Compound, Space group, Functional, Remark, Net moment [μB per atom]
FeRh₂, #139, r2SCAN, -, 0.00
InTiIrO₅, #2, r2SCAN+U, -, 0.00
NbZn, P4/mmm, r2SCAN, -, 0.00
PbSn₆GeS₈, #146, r2SCAN+rVV10, -, 0.00
MgSn₂VO₆, #2, r2SCAN+U, -, 0.00
V5PdSb3, P63/mcm, r2SCAN, the magnetic order is undecided, 0.51
InAlO, #6, r2SCAN, -, 0.00
TiV₂O₅, #63, r2SCAN+U, -, 0.00
PtHf₂S₅, #63, r2SCAN+rVV10, -, 0.00
CaNiN2, Ibam, r2SCAN, the magnetic order is undecided, 0.01
thorium sesquiselenide, #62, r2SCAN, the magnetic order is undecided, 0.05
YAu3P2, P-3m1, r2SCAN+rVV10, -, 0.00
Na₅LiB₆O₁₂, #5, r2SCAN, -, 0.00
CrAgIn8, Cmcm, r2SCAN, -, 0.00
YMo2N3, Cmmm, r2SCAN, -, 0.00
PdCu₂Bi, #143, r2SCAN+rVV10, -, 0.00
CrIrSi₂, #11, r2SCAN, -, 0.00
NiAl2GeO6, R3, r2SCAN, the magnetic order is undecided, 0.20
Ba₂V₃(BF₄)F₁₈, #146, HSE06, -, 0.00
NbWO₄, #109, r2SCAN+U, -, 0.00
Fe6SeO12, R-3, r2SCAN, -, 0.00
KP₃I₄, #14, r2SCAN+rVV10, -, 0.00
Sc₂SnSe₅, #13, r2SCAN+rVV10, -, 0.00
B₅C₂, #9, r2SCAN, -, 0.00
Ti₂Mn₄AlSi, #123, r2SCAN, the magnetic order is undecided, 1.00
MnTi2GeO6, P-3, r2SCAN+U, -, 0.00
NaZnAlN₂, #10, r2SCAN, -, 0.00
aluminium phosphate, #69, r2SCAN, -, 0.00
CaCoCrVSe₆, #8, r2SCAN, the magnetic order is undecided, 0.44
Ba(BF₄)F, #4, r2SCAN, -, 0.00
Ca3CSe, P63mc, r2SCAN, -, 0.00
TaOs₈C, #63, r2SCAN, -, 0.00